Simulation summary

Sr2RuTiO6 (P4/mmm) (+1.6% biaxial strain in the (001) plane) was studied in PBE (remark: doubtful), where its net magnetic moment μ equals 0.07 μB per atom.
Within r2SCAN, NbDyO4 (I41/amd) is found to have a net magnetic moment μ of 0.83 μB per atom.
Within r2SCAN, Be2V2GeO7 (P-421m) is found to have a net magnetic moment μ of 0.00 μB per atom.
beta-Co was studied in PBE, where its net magnetic moment μ equals 1.62 μB per atom. When Co (Fm-3m) is measured, the saturation moment per atom is 1.7 μB (fcc, approximate value).
Within PBE, Cr2TiGe6 (C222) ((001) plane strained biaxially by -1.5%) is found to have a net magnetic moment μ of 0.22 μB per atom.
Within r2SCAN, Cr8Zn3FeO16 (Pmm2) is found to have a net magnetic moment μ of 0.14 μB per atom.
VCrS4 (Imma) (P = 2 GPa) was studied in PBE, where its net magnetic moment μ equals 0.37 μB per atom.
Within r2SCAN, GaInMn3O6 (Cm) is found to have a net magnetic moment μ of 0.00 μB per atom.